Compound & Space group & System & Theory & Remark & Result \\
\hline
a-HfO$_2$ & - & reaction Hf-O + NH3 → Hf-NH2 + H-O of one molecule with one Hf-O bond, at one 2.2 Å bond picked as typical, with the attacked Hf bonded to 6 O, and the leaving O to 4 Hf at angles of 99°, 102° and 105° to the bond, with the molecule beside it, before it reacts & r²SCAN+rVV10 & a learned potential made the glass; other bonds change too & Bader atomic charge Q of the attacked hafnium centre 2.64 e; Bader charge on the leaving O atom -1.34 e; AIM charge on the nitrogen atom from the reactant molecule -1.31 e; AIM charge on the hydrogen atom being transferred 0.48 e \\
SiCl$_4$/C49-TiSi$_2$(021) (Si-terminated, a < c < b) & - & - & detailed balance with unit sticking on rev-vdW-DF2 & this method missed its lab check on binding energies & log10 of the rate constant for desorption in s⁻¹ at 200 °C 12.6; log10 of the rate constant for desorption in s⁻¹ at 300 °C 13.0; log10 of the rate constant for desorption in s⁻¹ at 400 °C 13.3 \\
Ru2Al3 & I4/mmm & interstitial F & LAK + defect scattering theory & not checked against measurements & average residual resistivity per at.% over crystal directions, dilute limit 42.8 μΩ cm per at.% \\
the reaction hfac* → CF2C(O)CHC(CF3)O* + F* on Ru(0001) & - & hfac: hexafluoroacetylacetonate & optB88-vdW//rev-vdW-DF2 & not checked against measurements & energy change of the surface reaction, each species adsorbed on its own -0.52 eV \\
wz-AlN with a cation-site Ga concentration of 50% & - & σ = 0, monodomain, single SQS configuration, Al$_{24}$Ga$_{24}$N$_{48}$ & LDA & not checked against measurements & elastic stiffness constant C$_{11}$ 380 GPa; elastic stiffness constant C$_{12}$ 141 GPa; elastic stiffness constant C$_{13}$ 105 GPa; elastic stiffness constant C$_{33}$ 400 GPa; elastic stiffness constant C$_{44}$ 103 GPa \\
unpassivated silicon (100) in the p(2×2) tilted-dimer structure & - & surface Si atom (bonded to 3 Si, and to O of the adsorbate; 0.4 Å below the adsorbate-free surface's top heavy atom) beside intact adsorbed Cr(CO)6, adsorption density 0.85 nm⁻² & PBEsol ΔSCF on r²SCAN+rVV10 geometries & its lab check passed, but had no case like this; less sure, as electrons probably drifted into a level that the hole pulls down & Si 2p3/2 XPS peak position on a binding-energy scale zeroed at the adsorbate-free surface's vacuum level and calibrated with one measured line 105.32 eV; XPS chemical shift of Si 2p3/2 from the substrate component 0.98 eV \\
one Ca atom on free-standing nanoporous graphene with a pore made by removing one carbon hexagon, its 6 rim atoms replaced by O & - & - & r²SCAN+rVV10 & not checked against measurements; the atom falls into the opening, which then holds it; leaving the opening costs more & permeation barrier across the sheet, referenced to the landing site 0.00 eV \\
α-Al2O3 & R-3c & Y on Al's site, charge 0, atom: O with 4 Al at 1.87 to 2.05 Å, 3.1 Å from the defect & HSE06 ΔSCF on r²SCAN geometries & such values missed their lab check & O 1s core-level binding energy shift from the defect-free crystal 0.05 eV \\
the aqueous cleavage of the Si-N bond of Si(NH2)2F-NHSiH3 (a cluster model of silicon nitride) by HCl & - & 3 further explicit waters, etchant at 1 mol/L, its parts already together, associative path & r²SCAN-D4/SMD//B3LYP-D4 & this method missed its lab check & ΔG$_{RC}$ relative to isolated reactants (T = 25 °C) -16.8 kJ/mol; ΔG$_{TS1}$ relative to the sum of the isolated reactants (Si–O bond making, T = 25 °C) 7.0 kJ/mol; free-energy difference at 25 °C (first intermediate, an adduct, minus separated reactants) -31.5 kJ/mol; relative free energy of the second transition structure (H transfer) at 25 °C, with the sum of the isolated reactants set to zero -6.1 kJ/mol; Gibbs free energy of the second intermediate (adduct) relative to the separated reactants at 25 °C -32.6 kJ/mol; G(TS3, H transfer) − G(isolated reactants) at 25 °C -31.0 kJ/mol \\
β-Si3N4 & P63/m & Mg on Si's site next to interstitial H, charge 0, spin 1/2, about Cs symmetry, nucleus: N with 3 Si at 1.74 to 1.77 Å, 2.83 Å from the atom with the most spin, mean of 2 alike & DD-PBE0 on HSE06 geometries & - & ¹⁴N isotropic hyperfine coupling constant 6.29 MHz; dipolar hyperfine coupling T of ¹⁴N (A∥ = A$_{iso}$ + 2T) 5.07 MHz; e²Qq/h (¹⁴N) -1.47 MHz; spin density integrated over the atom's Voronoi cell 0.088 electrons \\
Ga-doped m-ZrO$_2$ (P21/c), 6.25 cat% Ga, with 1.56% compensating O vacancies & - & +1% biaxial strain relative to the polar phase's (001) plane, lowest-energy orientation for this phase, one Zr$_{30}$Ga$_2$O$_{63}$ SQS cell & r²SCAN+rVV10 & - & volume/cation 34.65 Å3; (σ$_{xx}$ + σ$_{yy}$)/2 with z along the plane normal, tensile positive -3.4 GPa \\
defect-free O site near the amorphous Al$_2$O$_3$/bixbyite In$_2$O$_3$(001) heterointerface & - & 5.1 Å into the amorphous Al2O3 from interface 2, total charge +1, reaction: O-H → H on another O, sought towards the channel's middle & HISS + transition-state theory with a kT/h prefactor & one path at one site in one model; not checked against measurements & decadic logarithm of the ZPVE-corrected rate constant of the reverse reaction in s⁻¹ at 125 °C 9.3; decadic logarithm of the ZPVE-corrected rate constant of the reverse reaction in s⁻¹ at 400 °C 11.0 \\
reaction Ni(iPr-amd)2(g) + 2/3 Si3H8(g) → NiSi2(s) + 2 CH3CH(CH3)NC(CH3)NC(CH3)CH3(g) + 11/3 H2(g) & - & iPr-amd: N,N'-diisopropylacetamidinate & ωB97M-V with measured sublimation enthalpies and rev-vdW-DF2's formation energy of the solid & this method missed its lab check & reaction enthalpy at 298 K -0.98 eV \\
the reaction Mo((CH3)3CN)2(N(CH3)2)2* → Mo(CH3C(CH2)(CH3)N)((CH3)3CN)(N(CH3)2)2* + H* on Si-terminated hexagonal MoSi2(10-11) & - & - & optB88-vdW//rev-vdW-DF2 & the same calculation in rev-vdW-DF2 missed its lab check; a lower path, on which other bonds change too, may exist & activation barrier relative to the adsorbed reactant 1.70 eV; transition-state energy referenced to the vapour-phase reactant -0.70 eV \\
reaction Mo(N(CH3)2)4* + O* → Mo(CH3NCH2)(N(CH3)2)3* + OH* on Mo(321) & - & - & optB88-vdW//rev-vdW-DF2 & the same calculation in rev-vdW-DF2 missed its lab check & E$_{TS}$ − E$_{IS}$, with the reactants adsorbed separately as the initial state 0.95 eV \\
uptake of dissolved H$_2$O$_2$ by the aqueous [VO$_2$(H$_2$O)$_4$]⁺ cation to form [VO(O$_2$)(H$_2$O)$_4$]⁺ with loss of one H$_2$O & - & ligand, in any protonation state: peroxide & ωB97M-V/C-PCM//B3LYP-D4 with no outer waters & not checked against measurements, and ωB97M-V/SMD's mean absolute error on binding constants is 8.1 log units & logarithm of the equilibrium constant (log_10 K) at 25 °C 6.7 \\
perovskite-structured SrTiO$_3$ & - & (110) film clamped to the lattice of SrRuO3, space group Cc, pseudocubic axes a ≤ b, single domain at 0 K and fixed strain & LDA & the same calculation in r2SCAN+rVV10 missed its lab check; a very soft mode makes the permittivity uncertain normal to the film; functionals disagree over twofold along one direction; functionals disagree on how polar it is; the cell is polar, so this may be a frozen ferroelectric's response; omits the quantum motion that keeps real SrTiO3 non-polar & avg. static dielectric constant κ 980; static ε$_r$ perpendicular to the film surface 1450; static dielectric constant along a 1150; static dielectric tensor component ε$_{bb}$ 1150; c-axis static κ 650 \\
an O vacancy in a stack of amorphous Al2O3 between Mo(110) electrodes & - & 1.1 Å from the electrode's outer plane at interface 1, at a site bonded to 1 Al + 3 Mo, 8.9×10¹³ per cm² & HSE06 & one site in one model; not checked against measurements & E$_f$ at the electrode's E$_F$ (O$_2$ molecule reference) 4.02 eV; scavenging energy for moving this site's O to an interstitial site inside the electrode (negative = favourable) 3.62 eV; energy change on moving this site's O atom to the closer interface (negative if energetically favorable) -0.13 eV \\
adsorbed Mo6 cluster on the basal plane of monolayer 1T-SnS$_2$ & - & before reaction with the surface & PBEsol & the same calculation in r2SCAN+rVV10 missed its lab check; rests on an intact structure that is metastable against reacting with the surface; the program warned about an electronic state; the flat form isn't level & energy of the heaped or upright form less the flat-lying form -1.81 eV \\
rocksalt-structured AlN with substitutional Sc at a cation fraction of 4.17% & - & 0 GPa, Al$_{46}$Sc$_2$N$_{48}$ quasirandom supercell, single configuration & PBEsol & the same calculation in HSE06 missed its lab check & calculated band gap (counting any defect levels) 3.47 eV \\
TMS-functionalized α-cristobalite SiO$_2$(101) with 2.4 O-TMS and 2.4 OH per nm² & - & C atom (in a molecule with no bond to the surface; bonded to H and 2 C) of intact adsorbed acetylacetone (enol), adsorption density 0.61 nm⁻² & HSE06 ΔSCF on r²SCAN+rVV10 geometries & not checked against measurements; one of several forms of this termination; at best metastable, as a reacted form is lower & ΔBE(C 1s) vs. C bonded to H and 2 C in Hacac(g) -0.33 eV \\
RP-phase Sr$_4$Ti$_3$O$_{10}$ & - & (001) film at -1% biaxial strain, space group Cmce & r²SCAN+rVV10 & not checked against measurements & average length of the bonds to strontium 2.691 Å; min. Sr bond length 2.482 Å; ECN of Sr 10.2; largest strontium shift from the ideal position 0.03 Å; average length of the bonds to titanium 1.943 Å; min. Ti bond length 1.928 Å \\
gas-phase reaction Si(CH3)3(N(C(CH3)(NCH(CH3)2))(CH(CH3)2)) → Si(CH3)3(N(C(CH3)(NCHCH3))(CH(CH3)2)) + CH3 & - & - & r²SCAN+rVV10//PBE0-D3(BJ) & not checked against measurements & ΔH_298K of reaction 271.4 kJ/mol \\
Al_4 cluster on the bare TiN(111) surface with Ti as the outermost layer & - & most stable structure located, not reacted with the substrate & PBEsol & the same calculation in r2SCAN+rVV10 missed its lab check; a larger cell may hold a lower, longer shape; the slab's magnetism may be an artefact & energy gain per atom on clustering of isolated adatoms (positive if clustering is favourable) 0.46 eV; single-atom removal energy, referenced to an isolated adatom on the surface 0.51 eV; excess energy per atom relative to the bulk metal -0.51 eV; binding energy per atom relative to free atoms (positive = bound) 4.32 eV; energy required to break up into separate 2- and 2-atom clusters on the surface 1.05 eV \\